Computed values

compound  space group  theory  result  observed
monoclinic Tm2O2Te  C2/c, No. 15  DFT (r2SCAN)  theoretical density 8.93 g/cm³  -
monoclinic Sc5Pt2Cu3Sn3Sb2  C2, No. 5  DFT (r2SCAN)  theoretical density 7.58 g/cm³; E_coh 4.74 eV atom⁻¹; DOS(EF) 0.074 per eV per atom  -
rhombohedral Rb8H3S  R-3m, No. 166  r²SCAN+rVV10  theoretical density 2.12 g/cm³; signed distance to the hull of all other phases (positive above) 71 meV/atom; E_coh 1.77 eV atom⁻¹; DOS(EF) 0.30 per eV per atom  -
monoclinic CoNiBeSi  P2_1, No. 4  DFT (r2SCAN)  theoretical density 6.41 g/cm³; signed distance to the hull of all other phases (positive above) 104 meV/atom; E_coh 4.87 eV atom⁻¹; DOS(EF) 0.18 per eV per atom  -
Ba4Pt2HfTiO12  R3m  r²SCAN+rVV10  theoretical density 7.97 g/cm³; signed distance to the hull of all other phases (positive above) -4 meV/atom; E_coh 6.04 eV atom⁻¹  -
monoclinic Zn3SnMo4O16  Cm, No. 8  DFT (r2SCAN)  theoretical density 4.64 g/cm³; signed distance to the hull of all other phases (positive above) 97 meV/atom; E_coh 5.04 eV atom⁻¹  -
orthorhombic YN  Cmmm, No. 65  DFT (r2SCAN)  theoretical density 5.29 g/cm³; E_coh 6.20 eV atom⁻¹  YN (Fm-3m): density 5.89 g/cm³ (X-ray density), cohesive energy 1197 kJ/mol (heats of formation)
NaAg16Hg6TcSi8O32  C2  DFT (r2SCAN)  theoretical density 6.92 g/cm³; signed distance to the hull of all other phases (positive above) 134 meV/atom; E_coh 4.17 eV atom⁻¹  -
rhombohedral Zr5N6  R-3m, No. 166  DFT (r2SCAN)  theoretical density 6.08 g/cm³; E_coh 6.93 eV atom⁻¹; DOS(EF) 0.146 per eV per atom  -
La4Mg7Ge6  C2/m  DFT (r2SCAN)  theoretical density 4.76 g/cm³; E_coh 3.66 eV atom⁻¹; DOS(EF) 0.295 per eV per atom  -
layered perovskite Sr2TiO4  -  DFT (r2SCAN)  theoretical density 5.01 g/cm³; signed distance to the hull of all other phases (positive above) -11 meV/atom; E_coh 6.14 eV atom⁻¹  density 4.7 g/cm³
K2PtP2  Cmcm  r²SCAN+rVV10  theoretical density 4.63 g/cm³; signed distance to the hull of all other phases (positive above) 251 meV/atom; E_coh 3.42 eV atom⁻¹; DOS(EF) 0.57 per eV per atom  -
cubic Th7Ge2S6  Fm-3m, No. 225  DFT (r2SCAN)  theoretical density 8.23 g/cm³; signed distance to the hull of all other phases (positive above) 45 meV/atom; E_coh 6.25 eV atom⁻¹; DOS(EF) 0.57 per eV per atom  -
monoclinic Cs2CaSnBr6  P2_1/c, No. 14  r²SCAN+rVV10  theoretical density 4.05 g/cm³; signed distance to the hull of all other phases (positive above) 6 meV/atom; E_coh 3.41 eV atom⁻¹  -
monoclinic Li3TaSe4  C2/c, No. 15  r²SCAN+rVV10  theoretical density 5.48 g/cm³; signed distance to the hull of all other phases (positive above) -19 meV/atom; E_coh 4.17 eV atom⁻¹  -
GeSi  P-3m1  DFT (r2SCAN)  theoretical density 3.91 g/cm³; signed distance to the hull of all other phases (positive above) 27 meV/atom; E_coh 4.25 eV atom⁻¹  -
rhombohedral Sc2Hf5Nb3C10  R-3m, No. 166  DFT (r2SCAN)  theoretical density 9.50 g/cm³; E_coh 7.68 eV atom⁻¹; DOS(EF) 0.15 per eV per atom  -
trigonal Cs2NiAl4Si2  P-3m1, No. 164  r²SCAN+rVV10  theoretical density 3.27 g/cm³; signed distance to the hull of all other phases (positive above) 113 meV/atom; E_coh 3.61 eV atom⁻¹; DOS(EF) 0.39 per eV per atom  -
hexagonal CsSc2AsSe2  P6_3/mmc, No. 194  r²SCAN+rVV10  theoretical density 4.91 g/cm³; signed distance to the hull of all other phases (positive above) 14 meV/atom; E_coh 4.71 eV atom⁻¹  -
triclinic Nd8PaO4(AsO4)7  P1, No. 1  DFT (r2SCAN)  theoretical density 6.22 g/cm³; signed distance to the hull of all other phases (positive above) 65 meV/atom  -
tetragonal Tl2Cd5Te8  I-4m2, No. 119  r²SCAN+rVV10  theoretical density 6.24 g/cm³; signed distance to the hull of all other phases (positive above) 45 meV/atom; E_coh 2.47 eV atom⁻¹  -
trigonal CsScGaThTe2  P3m1, No. 156  DFT (r2SCAN)  theoretical density 5.90 g/cm³; E_coh 4.04 eV atom⁻¹; DOS(EF) 0.112 per eV per atom  -
tetragonal Pb9TiO11  P4, No. 75  r²SCAN+rVV10  theoretical density 9.11 g/cm³; signed distance to the hull of all other phases (positive above) 64 meV/atom; E_coh 4.58 eV atom⁻¹  -
tetragonal Hf3GaGe3SiTe  I-4m2, No. 119  r²SCAN+rVV10  theoretical density 9.58 g/cm³; signed distance to the hull of all other phases (positive above) 34 meV/atom; E_coh 5.34 eV atom⁻¹; DOS(EF) 0.28 per eV per atom  -